First-principles data

compound; symmetry; method; shear elastic modulus [GPa]; modulus of elasticity [GPa]; Poisson ratio; density [g/cc]; modulus of hydrostatic compression [GPa]; universal elastic anisotropy (AU)
tetragonal Mn3Ni12Cu; #123; r²SCAN; 96.7; 249; 0.29; 8.77; 195; 1.2